With PW91, we obtain for Ta2PSbS2 (Cm, monoclinic) (shear strain of +2.25% between the [010] and [100] directions) a density of electronic states g(E) within roughly 0.2 eV on either side of the Fermi level of 0.329 states/eV per atom.
With PW91+U, we obtain for SrMn2ZrO6 (P4/mmm) (at 12 GPa) a density of electronic states g(E) within roughly 0.2 eV on either side of the Fermi level of 0.151 states/eV per atom, a spin polarization P close to the Fermi level of 38.61 % and a max. atomic spin moment m_s of 3.750 μ_B.